compound	space group	theory	volume [Å³ per atom]
In₂AlI₇	P1	DFT (PBEsol)	43